Task: estimate the r2SCAN result for Li2TcF6 (lithium technetium fluoride) in No. 162.
Answer: largest atomic moment 1.75 μB, magnetisation 0.00 T and lead of parallel spins over the best other order -1 meV per magnetic atom

Q: What does PBE give for intermetallic LuIrBi in No. 216?
A: The formation energy is -0.58 eV/atom.